First-principles data

compound, space group, system, theory, D(E) averaged from about 0.2 eV below to about 0.2 eV above E_F [states/eV per atom], spin polarization around the Fermi energy [%], maximum atom-resolved spin moment [μ_B]
CoAg (11-20) surface, #187, thickness t = 9.2 Å, DFT-LDA, 1.234, -66.18, 1.638